First-principles data

Formula, Symmetry, System, Method, N(E) within ~0.4 eV of EF [states/eV per atom]
Ti₂Bi, "I4/mmm, no. 139", "lead incorporated on the bismuth sublattice (Pb(Bi)), substitution level 1/10", MS1, 1.126
Sn₇Ge₂Si₅, "Imm2, no. 44", "bismuth incorporated on the tin sublattice (Bi(Sn)) (site 6 of 7), substitution level 1/14", MS1, 0.205